Simulation summary

GW (G₀W₀@r2SCAN) run on Sn2Cd3STe4 (R3m) finished: calculated lowest direct bandgap = 1.575 eV
DD-RSH-CAM run on InNbO4 (No. 30) finished: calculated lowest direct bandgap = 6.085 eV